Simulation summary

MgF2(100) on PbTi3O7(100) / r2SCAN+rVV10 with HSE06 band edges / valence-band edge of the film above that of the substrate -4.75 eV / conduction-band edge of the film above that of the substrate 1.59 eV